Simulation summary

Within ωB97X-D3(BJ), the metathesis reaction SiH3I + AlH3 → SiH4 + AlH2I in the gas phase is found to have a distance between the Si and I atoms of the reacting bond in the first reactant of 2.42 Å, a Mayer bond index for the Si-I bond that reacts in the first reactant of 1.14, a q_Hirshfeld(Si) in the first reactant of 0.28 e, a R_Al–H (reacting bond in reactant 2) of 1.59 Å, an Al–H Mayer bond order in the second reactant (reacting bond) of 0.95 and a net atomic charge of Al in the second reactant from Hirshfeld analysis of 0.49 e.